DFT results

pristine Si(001)(2×1), band of the rock of GeH3 bonded to Si (mixed with the motion of the slab's own bonds; 2 modes per cell) at the reacting site after the step GeH4(g) → GeH3* + H* (at the two atoms of one dimer (bare Si and bare Si)), in-plane cell area of 2.4 nm² by rev-vdW-DF2 (remark: the product may have lower forms) → intensity-weighted band centre (harmonic) 458 cm^-1